monoclinic HfZrO₄ in #7, iron dopant on a hafnium site (FeHf), polar orthorhombic phase, Hf and Zr in alternate (001) planes, charge +2, spin 2, about C1 symmetry, nucleus: Fe with 6 O at 1.79 to 1.94 Å, part of the defect and with the most spin
functional: r2SCAN on HSE06 geometries
remark: transition-metal guests' couplings missed their lab check; a lower, rearranged state exists; the ground state is unsure; the orbital term is left out, and may be large
isotropic ⁵⁷Fe hyperfine coupling a: -10.2 MHz
axial ⁵⁷Fe hyperfine coupling b (A∥ = a + 2b): -0.54 MHz

cubic ZrC in #225, Cu impurity, rich limits set by the pure elements or spontaneous vacancies, ignoring other compounds
functional: optB86b-vdW on r2SCAN geometries
remark: the same calculation in r2SCAN missed its lab check
equilibrium activation energy of diffusion by C vacancies, from its most stable site (Zr-rich): 2.94 eV
equilibrium activation energy of diffusion by C vacancies, from its most stable site (C-rich): 4.13 eV

wurtzite ZnO doped with 4.17% Sr on the cation sites, stress-free, one quasi-random Zn46Sr2O48 cell
functional: HSE06
remark: the same calculation in r2SCAN+rVV10 missed its lab check
optical permittivity perpendicular to c: 3.71
optical permittivity along c: 3.76

gas-phase dissociative attachment (e + BCl₂(O₂CH) → O₂CH⁻ + BCl₂)
functional: CCSD(T)//ωB97X-D3(BJ)
remark: not checked against measurements
thermochemical threshold energy at 0 K: 2.13 eV

CHC(O)CC(C)O* → CC(O)CC(C)O* + H* on Mo(321)
functional: rev-vdW-DF2
remark: this method missed its lab check
activation barrier from the adsorbed reactant: 0.91 eV

Y,Ti-codoped polar orthorhombic (Pca2_1) ZrO₂ with Y on 6.25% and Ti on 3.12% of the cation sites and compensating vacancies on 1.56% of the O sites, stress-free, one quasi-random Zr29Y2TiO63 cell, uniform polarization reversal through the tetragonal structure
functional: HSE06 on r2SCAN+rVV10 geometries
remark: not checked against measurements
switching barrier: 22.0 meV per formula unit

diamond cubic Si in #227, bismuth–vacancy pair (BiSi–VSi), in the lowest form on its migration path
functional: HSE06
remark: the same calculation in r2SCAN missed its lab check
lowest principal value of the elastic dipole (positive if it expands the crystal) (charge -1, Fermi level at the valence band top): -1.6 eV
middle principal value of the elastic dipole (positive if it expands the crystal) (charge -1, Fermi level at the valence band top): -1.6 eV
highest principal value of the elastic dipole (positive if it expands the crystal) (charge -1, Fermi level at the valence band top): -0.4 eV

amorphous gallium zinc oxide with an atomic Ga:Zn ratio of 1:2, O atom (bonded to 1 Ga and 3 Zn; 2.79 Å from the defect) at interstitial H (charge -1; as H on metal; nearest metals Zn at 1.6 Å, Zn at 1.8 Å, Ga at 2.8 Å, Ga at 2.9 Å and Ga at 3.1 Å)
functional: r2SCAN
remark: not checked against measurements; a learned potential made the glass; usually not the lowest form at this charge; without the cell's charged background, about 0.2 eV higher per unit of positive charge; with the core hole its sign may differ
initial-state O 1s binding-energy shift (relative to its element's mean in the defect-free film): 0.17 eV
initial-state O 1s binding-energy shift (relative to the same atom without the defect): -0.32 eV

formation of 2 CH* from C₂H₂* on Rh(111) at a precoverage of 6.0 CO nm⁻², 1.01 nm² cell
functional: harmonic transition-state theory on optB88-vdW//rev-vdW-DF2
remark: the same calculation in rev-vdW-DF2 missed its lab check on clean surfaces' barriers
log10 of the forward rate constant in s⁻¹ (200 °C): 5.4
log10 of the forward rate constant in s⁻¹ (300 °C): 6.7
log10 of the forward rate constant in s⁻¹ (400 °C): 7.6
log10 of the backward rate constant in s⁻¹ (300 °C, per site at unit coverages): 3.5

Fe interstitial within a freestanding 2H-MoS₂ monolayer
functional: HSE06
remark: a further charge may be stable
highest stable charge: 1 e
lowest stable charge: 0.00 e

aqueous oxidation of the Si-Si bond of Si(OH)3-SiH3 (a cluster model of silicon) by H2O2 with F⁻, 3 further explicit waters, etchant at 1 mol/L, its parts already together, multistep oxidation
functional: PBE0-D3(BJ)/SMD//B3LYP-D4
remark: this method missed its lab check; the change with temperature is unreliable
log10 of the Eyring rate per bond in s⁻¹ (80 °C, 1 mol/L of preassociated etchant): 1.3

the reaction Ru(tmm)(CO)2* → Ru(CO)2* + tmm* on Ru(10-15), tmm: trimethylenemethane
functional: rev-vdW-DF2
remark: the saddle is mainly another motion than the bond's breaking
Ru-C distance in the transition state (breaking bond): 2.97 Å
magnitude of the transition state's imaginary frequency (rigid slab): 116 cm-1
net Bader charge on the adsorbate in the transition state: -1.14 e
zero-point correction to the forward barrier: -0.02 eV